Computed values

Al on Ga's site next to interstitial N in wurtzite GaN (space group P63mc) (charge +1, Cs symmetry, local vibrational mode: the 5th highest of 6, in a phonon gap) was studied in r2SCAN meta-GGA (remark: its lab check passed, but had no case like this), where its harmonic wavenumber equals 397 cm-1 and its harmonic wavenumber (¹⁵N in place of ¹⁴N at the defect's N) equals 396 cm-1.
Within r2SCAN+rVV10, the band of the C-C stretch of CH bonded to two C (mixed with the bend of CH bonded to two C; the 2nd highest in wavenumber of 4 such; one mode per cell) at the reacting site after the step Si-H* + SiPh(OMe)3 → Si-SiPh(OMe)2* + MeOH on Si(100)-(2×1)-H phase with all dimers doubly occupied as H–Si–Si–H (1.2 nm² cell) (remark: the product may have lower forms) is found to have a harmonic wavenumber of 1361 cm-1.